Compound, Symmetry, Theory, Enthalpy of formation [eV/atom], measured
tetragonal Y2ScIn2, #127, r²SCAN, -0.53, -
orthorhombic MnV2SbO8, #65, r²SCAN+U, -2.15, -
rhombohedral YAgTeS, #166, r²SCAN+rVV10, -1.36, -
Sc2Ru5SiB2, P4/mbm, r²SCAN, -0.71, -
Cu13Al3, Amm2, r²SCAN, -0.12, -
monoclinic AgSCl, #8, r²SCAN+rVV10, -0.39, -
orthorhombic Zr2Ru5Si3, #36, r²SCAN, -0.74, -
rhombohedral Hf2InC, #166, r²SCAN, -0.79, -
cubic K4AgNp3O12, #229, r²SCAN, -2.56, -
monoclinic CaAl2SiO6, #13, r²SCAN, -3.29, "CaAl2SiO6 (Ca-Al pyroxene, C2/c): formation enthalpy -3298.2 kJ/mol (298 K)"
monoclinic Hf2Ti3TaN6, #12, r²SCAN, -1.76, -
hexagonal Ni3Pd3Ge2Si, #189, r²SCAN, -0.48, -
tetragonal Ac2HfO2N2, #139, r²SCAN, -2.59, -
monoclinic TaZn2Al5, #12, r²SCAN, -0.09, -
Ti2Rh3Ir3, Pmmm, r²SCAN, -0.73, -
hexagonal FePt2, #194, r²SCAN, -0.24, -